First-principles data

Q: What does r2SCAN ΔSCF on r2SCAN+rVV10 geometries give for an S atom (in F3S, which has no bond to the surface; bonded to 3 F) of reacted SF6 (split into F3S (with no bond to the surface) and 3 × F (on Ga)) on GaAs(110) (clean surface) (coverage 0.74 per nm²) (remark: not checked against measurements; other products may be lower)?
A: The initial-state contribution to the S 2p3/2 core-level shift relative to S bonded to 6 F in gas-phase SF₆ is -2.23 eV.